Calculated properties

compound  system  functional  remark  result
non-crystalline SiO2 carrying 4.1 OH per nm² of surface  C atom (in a molecule with no bond to the surface; bonded to 3 H and Si; one of 3 alike) of intact adsorbed trimethyl(pyrrolidino)silane, at a coverage of 0.69/nm²  r2SCAN+rVV10  one small patch, and a learned potential made the glass; the surface is metastable, as it has a lower form; at best metastable, as a reacted form is lower  d(C–H) 1.09 Å; d(C–Si) 1.87 Å; height above the topmost non-hydrogen atom of the adsorbate-free surface 3.4 Å
InGaZnO4 (amorphous, low density, 4.75 g/cm³)  O atom (bonded to 2 In and 2 Ga; 2.95 Å from the defect) at an O vacancy holding one H (charge +1; as H on metal; the missing O was bonded to 3 In; nearest metals In at 1.9 Å, In at 2.1 Å, In at 2.1 Å, Zn at 3.2 Å and Zn at 3.4 Å)  r2SCAN  not checked against measurements; a learned potential made the glass; without the cell's charged background, about 0.2 eV higher per unit of positive charge; with the core hole its sign may differ  O 1s binding energy shift in the initial-state approximation, relative to the O mean in the pristine film -0.14 eV; defect-induced initial-state shift in the O 1s binding energy of the same atom 0.23 eV